Calculated properties

Within DFT (PBEsol), tetragonal AlTiNbO6 [P42nm] (+1% [110] uniaxial strain) is found to have a volume of 10.4 Å^3/atom.
orthorhombic GaInAsSb [Pmm2] (-1% [010] uniaxial strain) was studied in DFT (PBE) (remark: without LO-TO splitting), where its highest optical phonon frequency at Γ equals 213 cm^-1.
Within DFT (PBEsol), trigonal HfMo2N3 [P-3m1] is found to have a mass density of 11.00 g/cm³, a mean nearest-neighbour distance of 2.164 Å, a unit cell dimension a of 3.082 Å, a lattice constant c of 7.568 Å and an average of the 6 shortest interatomic distances from the Mo site of 2.175 Å.
Within HSE06@PBE, ZnAl2S4 [Fd-3m] is found to have a calculated min. direct gap of 3.439 eV.